First-principles data

MACE-MPA-0 (machine-learned potential) run on ScIrCoB2 [I-4m2] (remark: without LO-TO splitting) finished: top zone-centre optical mode = 494 cm-1
GGA-PBEsol run on Y₃CoZn₂ [P4/mmm, tetragonal], at 2 GPa finished: net spin moment = 0.06 μB/atom